Task: estimate the RPBE//r2SCAN+rVV10 result for the reaction O-Sb(NMe2)2* + H2O + H2O → O-Sb(NMe2)(OH)* + HNMe2 + H2O (co-reactant's ligand exchange; following O-H* + Sb(NMe2)3 → O-Sb(NMe2)2* + HNMe2; the grafted Sb is bonded to one O of the surface) on hydroxylated α-cristobalite SiO2(101) with 4.9 single silanols per nm² (1.63 nm² cell) (remark: not checked against measurements).
Answer: coadsorption energy of the two molecules prior to reaction (negative when bound) -0.60 eV, reaction energy after desorption of the gaseous product, relative to the separated reactants -0.61 eV, reaction energy ΔE, separated reactants → separated products, at the most favorable site found -0.73 eV, ΔE_rxn from the separated reactants to the adsorbed products, prior to desorption -0.34 eV and desorption energy E_des of both volatile products -0.27 eV